Task: estimate the r²SCAN result for tetragonal Sr2Ag5Ga2 (P4/mmm, no. 123).
Answer: average Bader volume of Sr 18.8 Å^3, average Bader volume of Ag 24.4 Å^3 and average Bader volume of Ga 20.3 Å^3

Q: What does r²SCAN give for monoclinic Mg3AgBi (P21/m, no. 11)?
A: The calculated electronic band gap is 0.00 eV.

Q: What does r²SCAN give for trigonal CdZnPdF6 (P-31c, no. 163)?
A: The effective mass of electrons is 29.00 m0.

Task: estimate the r²SCAN result for orthorhombic KLiPu2S4 (Cmcm, no. 63).
Answer: valence band effective density of states Nv at 300 K 8.4e+18 cm⁻³, E(VB) − E(VB−1) in the spin channel of the valence-band maximum 0.24 eV and absolute VBM↑–VBM↓ separation 1.85 eV

Task: estimate the r2SCAN+rVV10 result for triclinic C18H16Cl4N2O2 (P-1, no. 2).
Answer: average Bader volume of C 9.2 Å^3, average Bader volume of H 5.8 Å^3, average Bader volume of O 17.0 Å^3, average Bader volume of N 12.6 Å^3 and average Bader volume of Cl 28.9 Å^3

Task: estimate the r2SCAN+rVV10 result for Ag4Cl6F (C2).
Answer: electric field gradient Vzz at F -10.8 ×10²¹ V/m² and η of the EFG at F 0.75

Q: What does r²SCAN give for tetragonal Ca2Pd3CuAl4 (P-4m2, no. 115)?
A: The unscreened Drude plasma energy is 5.32 eV, the minimum unscreened ħω_p over polarizations is 4.27 eV, the lowest plasmon energy is 12.43 eV, the negative of the ratio of the real to the imaginary part of the permittivity at 633 nm is 1.4, the opaque-surface solar absorptance α_sol is 23 % and the visible light transmittance of a 10 nm film is 38 %.

Task: estimate the r²SCAN result for orthorhombic Sc2CoNiGa (Imm2, no. 44).
Answer: elastic tensor component C11 197 GPa, elastic tensor component C12 86.6 GPa, elastic tensor component C13 91.9 GPa, elastic tensor component C22 160 GPa, elastic tensor component C23 59.1 GPa and elastic tensor component C33 223 GPa

Task: estimate the r2SCAN+rVV10 shifted to the HSE06 gap result for C5H8N2O5 (P-1).
Answer: energy at which direct absorption first reaches 1 per micrometre 5.97 eV, calculated absorption onset relative to the band gap 0.03 eV, energy at which direct absorption first reaches 10 per micrometre 7.27 eV, direct optical absorption coefficient α at λ = 589 nm 0.00 per μm and limiting efficiency of a 0.5-micrometre-thick solar cell based on the direct absorption spectrum 0.0 %

Q: What does r²SCAN give for LaCe3B24 (P4/mmm)?
A: The V/N is 10.1 Å3/atom.

Q: What does r²SCAN give for Sc3O2Se2 (C2/m)?
A: The interband contribution to ε2 at 3 eV is 0.93 and the interband contribution to ε2 at 5 eV is 7.5.

Q: What does r2SCAN+rVV10 give for rhombohedral Fr3NbTeS3 (R3m, no. 160)?
A: The VB1–VB2 splitting is 0.00 eV.

Q: What does r2SCAN shifted to the HSE06 gap give for monoclinic Al4SiO8 (C2/m, no. 12)?
A: The n(589 nm) at 59° from the a axis is 1.66, the n(589 nm) at 24° from c is 1.68 and the RI at 589 nm (along b) is 1.70.
Experimentally, Al4SiO8 (2:1 mullite, Pbam) has a refractive index of 1.66 (approximate average index).

Task: estimate the r²SCAN result for hexagonal ZrRhGa (P-62m, no. 189).
Answer: electric field gradient Vzz at Zr 2.30 ×10²¹ V/m², η of the EFG at Zr 0.70, abs(CQ) for Zr 9.77 MHz, highest ν_NQR(Zr) 2.71 MHz, electric field gradient Vzz at Ga 3.71 ×10²¹ V/m² and η of the EFG at Ga 0.21

Task: estimate the r2SCAN+rVV10 result for triclinic Sn2H3CPO3Cl2 (P-1, no. 2).
Answer: elastic tensor component C11 46.9 GPa, elastic tensor component C12 7.9 GPa, elastic tensor component C13 11.8 GPa, elastic tensor component C22 23.3 GPa, elastic tensor component C23 11.5 GPa and elastic tensor component C33 34.3 GPa

Task: estimate the r²SCAN result for monoclinic Pd5Si (C2/m, no. 12).
Answer: ratio of absorption cross-section to particle volume for a small sphere suspended in water at wavelengths of 400 to 700 nm 20 μm²/μm³ and ratio of absorption cross-section to particle volume for a small sphere suspended in water at wavelengths of 700 to 1350 nm 4.8 μm²/μm³